Task: estimate the LDA result for an antiparallel bilayer of GaSe-type AlS midway between AbbA BaaB and AbbA CbbC stacking (sites lettered from the bottom, anions in capitals) (remark: not checked against measurements).
Answer: stacking energy relative to AbbA BaaB 12.86 meV per unit cell and perpendicular distance between facing atomic planes of neighbouring layers 3.207 Å

Q: What does r2SCAN give for O on N's site next to a vacancy of B in h-BN (space group P63/mmc) (at the measured lattice, charge -2, C2 symmetry)?
A: The ⟨d(O–B)⟩ over 2 B neighbors of the defect O is 1.375 Å and the net μ_spin is 0 Bohr magnetons.

Q: What does rev-vdW-DF2 give for Rh(100) with adsorbed cyclo-CCCH2CHCCHCHCH (remark: this method missed its lab check)?
A: The ΔE_form (ref. CH4(g) and H2(g)) is 7.44 eV.

Task: estimate the r2SCAN on r2SCAN+rVV10 geometries result for F-doped 2H-MoS2 (P63/mmc) with 2.08% of S sites substituted (7.7×10²⁰ cm⁻³) (bulk layered host, neutral dopants in periodic supercell geometry, lattice held at undoped r2SCAN+rVV10 values, site sym. m, w/o SOC) (remark: not checked against measurements; another form is close in energy, and other methods may prefer it).
Answer: ΔE on doping (lowest sublevel of the split CB edge, majority spin) -0.089 eV, spectral weight carried by the lowest component of the split majority-spin conduction band edge 23 %, dopant-induced energy shift of the second-lowest level arising from conduction-band-edge splitting in the majority-spin channel 0.013 eV, second-lowest split CB-edge level spectral weight, majority spin 62 %, ΔE on doping of the third-lowest level into which the CB edge splits, majority spin 0.166 eV and spectral weight of the third-lowest level into which the conduction band edge splits, majority spin 8 %

Task: estimate the LC-ωPBE-D3(BJ)/SMD//B3LYP-D4 result for the aqueous cleavage of the Ga-O bond of Ga(OH)2(H2O)-OZn(OH)(H2O)2 (a cluster model of an oxide of In, Ga, Zn or Sn, such as IGZO or ITO) by oxalic acid (with 3 more explicit water molecules and 1 mol dm⁻³ etchant, entering group attaches to the metal first, not the most favourable route found) (remark: this method missed its lab check; rough, as a constrained structure stands in for a saddle; the metal has fewer neighbors than in many solids, so may react far more easily than its film; the metal may hold too few waters; ωB97M-V's barriers on metals are below measured ones; forms with a further bridge, which can be much lower, were left out).
Answer: largest free energy barrier at 25 °C measured from the reactants or any preceding minimum 51.2 kJ mol⁻¹

Task: estimate the r2SCAN ΔSCF on r2SCAN+rVV10 geometries result for a C atom (bonded to 2 H, C and Ga; C-C 1.53 Å, C-Ga 1.99 Å; one of 2 alike) of intact adsorbed GaEt3 on bare (110) face of GaAs (surface concentration Γ = 0.74 nm⁻²) (remark: not checked against measurements; at best metastable, as a reacted form is lower).
Answer: carbon 1s core-level binding energy shift relative to C with 2 H, C and Ga neighbours in gaseous triethylgallium -1.24 eV, initial-state part of the C 1s binding-energy shift relative to C bonded to 2 H, C and Ga in gaseous triethylgallium 0.27 eV and final-state (screening) part of the C 1s shift (relative to C bonded to 2 H, C and Ga in gaseous GaEt3) -1.51 eV

Q: What does rev-vdW-DF2 give for the band of the O-H stretch of weakly hydrogen-bonded OH bonded to Si (one mode per cell) at the reacting site before the step O-MoCl4* + SiH4 → O-MoHCl3* + SiH3Cl (earlier: MoCl5 binds at O-H and loses Cl as HCl) on α-cristobalite SiO2(101) slab bearing 4.9 single silanols (≡Si-OH) per square nanometer of surface (1.6 nm² surface cell) (remark: such values missed their lab check in r2SCAN+rVV10)?
A: The band position (harmonic approximation) is 3529 1/cm.

Q: What does BEEF-vdW on rev-vdW-DF2 geometries give for an ordered monolayer of the silanetriol C4H12O3Si (O-H* + R-Si(OH)3 → O-Si(OH)2R* + H2O, R = butyl) on monoclinic HfO2(-111), hydroxylated with 2.3 singly coordinated (terminal) OH and 2.3 bridging OH per nm² (remark: this kind of calculation missed its lab check; the silanes aren't cross-linked; at one density or more, protons moved, so the layer isn't quite the equation's product; at one density or more, includes a rearrangement of the surface)?
A: The optimal packing density in terms of energy per molecule, comparing 2.29 and 4.58 is 2.29 molecules/nm².